Calculated properties

[PBEsol+U] WOS in P4/nmm, no. 129: volume = 13.8 Å^3/atom
[r2SCAN] FeNi9Cu2 intermetallic in P4/mmm, no. 123, +1.2% [001] uniaxial strain: net magnetic moment μ = 0.72 μ_B/atom